First-principles data

Within r2SCAN meta-GGA, beta-cesium sulfate is found to have a NN S–O separation of 1.48 angstrom and a NN Cs–O separation of 3.06 angstrom.